First-principles data

Formula, Symmetry, Case, Theory, Result
Zr₃C₂Si, P6₃/mmc, -, HSE03, lowest optical phonon frequency at Γ (imaginary shown as negative) 67.00 1/cm
SrAg2PbCl6, R-3, -, r2SCAN, lowest optical phonon frequency at Γ (imaginary shown as negative) 38.12 1/cm; direction-averaged optical dielectric constant 3.369; directionally averaged long-wavelength refractive index 1.836; ne − no 0.044
LaScPt₂Zn, I-4m2, "(001) biaxial strain, ε = -3%", PBEsol, lowest optical phonon frequency at Γ (imaginary shown as negative) 74.14 1/cm
Ti₃S, R-3c, -, PET-OMat-S (machine-learned potential), lowest optical phonon frequency at Γ (imaginary shown as negative) 44.22 1/cm
BaGa₂Se₂Te₂, Cccm, -, PBEsol, lowest optical phonon frequency at Γ (imaginary shown as negative) 25.30 1/cm
RhPd₅, P4/mmm, "(100) biaxial strain, ε = -2%", PBEsol, lowest optical phonon frequency at Γ (imaginary shown as negative) 78.90 1/cm
VRhSb, F-43m, at a pressure of 2.5 GPa, MACE-MPA-0 (machine-learned potential), lowest optical phonon frequency at Γ (imaginary shown as negative) 151.8 1/cm
Mg₂CdSc₆Hg₃, Cmmm, using the Mg₂CdSc₆Zn₃ cell parameters, r2SCAN, lowest optical phonon frequency at Γ (imaginary shown as negative) 48.80 1/cm